Compound & Symmetry & System & Functional & Remark & Electron effective mass [m₀] \\
\hline
rhombohedral AsK$_{2}$Li & R3m, rhombohedral & - & optB88-vdW & doubtful: it relaxed to a cell whose proportions differ from the given one's by over 8% & 0.14 \\
ZrPbO4 & I41md & - & DFT (LDA) & - & 0.28 \\
monoclinic O$_{2}$SSc$_{2}$ & C2/c, monoclinic & - & DFT-PBEsol & - & 1.17 \\
trigonal CdS$_{3}$Zn$_{2}$ & P3m1, trigonal & under biaxial strain of +0.8% in the (11$\bar{2}$0) plane & DFT (LDA) & - & 0.15 \\
rhombohedral Bi$_{2}$K$_{4}$Zn & R$\bar{3}$m, rhombohedral & - & DFT-r2SCAN & - & 0.21 \\
tetragonal AuGaMg$_{2}$S$_{4}$ & I$\bar{4}$2m, tetragonal & - & DFT-r2SCAN & - & 0.22 \\
BeHg3S4 & P-43m & - & TM & - & 0.10 \\
half-Heusler AsIrTi & F$\bar{4}$3m, cubic & - & mBJ & doubtful & 0.63 \\
tetragonal CaNNbO$_{2}$ & I4cm, tetragonal & - & SCAN & doubtful & 0.60 \\
trigonal S$_{4}$Se$_{4}$Sn$_{3}$Zr & P3m1, trigonal & - & DFT-r2SCAN & - & 0.49 \\
monoclinic GaIn$_{2}$S$_{6}$Sc & Pm, monoclinic & - & DFT (LDA) & - & 0.35 \\
monoclinic AgGaTe$_{3}$Zn & Cm, monoclinic & - & DFT-HSE06 & - & 0.11 \\
monoclinic AgGaO$_{8}$Se$_{2}$ & C2/m, monoclinic & - & DFT-PBEsol & - & 0.41 \\
PbZnTe2 & P-4m2 & - & WC & doubtful: the gap is so narrow that the bands may be inverted & 0.78 \\
monoclinic MgSSeTe$_{2}$Zn$_{3}$ & Pm, monoclinic & - & TASK & - & 0.21 \\
triclinic GaPSSe$_{3}$ & P1, triclinic & - & DFT-PBEsol & - & 0.65 \\
tetragonal C$_{4}$Si$_{3}$Zr & P$\bar{4}$m2, tetragonal & - & DFT (LDA) & - & 0.49 \\
Ga5P2AsSb2 & I-4m2 & - & DFT-PBEsol & doubtful: the gap is so narrow that the bands may be inverted & 0.03 \\
triclinic As$_{2}$Cd$_{3}$O$_{8}$ & P$\bar{1}$, triclinic & - & DFT (LDA) & - & 0.29 \\
Ba2CaB2Se6 & C2/m & - & DFT-PBEsol & doubtful & 0.84 \\
cubic AgBr$_{6}$Fr$_{2}$Lu & Fm$\bar{3}$m, cubic & - & r2SCAN+D3(BJ)-ATM & - & 0.28 \\
SrAg2SiS3Se & P1 & - & TASK & - & 0.35 \\
SrHfSi2O7 & Cmcm & - & TASK & - & 1.72 \\
BaSrLa4Mg2O10 & I422 & - & DFT-PBEsol & - & 0.84 \\
rhombohedral BeCd$_{3}$S$_{3}$Te & R3m, rhombohedral & - & r2SCAN+D4 & - & 0.20 \\
tetragonal Cl$_{2}$Kr & P4$_{2}$/mnm, tetragonal & - & rVV10 & doubtful & 0.96 \\
monoclinic GeO$_{8}$SiSn$_{2}$ & C2/m, monoclinic & - & DFT-r2SCAN & - & 0.26 \\
tetragonal Cd$_{4}$S$_{2}$SeTe & P$\bar{4}$m2, tetragonal & - & DFT-PBEsol & - & 0.06 \\
triclinic PtSe$_{6}$Sr & P$\bar{1}$, triclinic & - & TASK & doubtful & 0.30 \\
trigonal AlN$_{4}$Sc$_{2}$Y & P3m1, trigonal & - & DFT-PBEsol & - & 0.35 \\
InGa3Te4I4 & P1 & - & HSE06+D3(BJ) & - & 0.39 \\
rhombohedral Al$_{4}$As$_{4}$HgSe & R3m, rhombohedral & - & optB88-vdW & - & 0.09 \\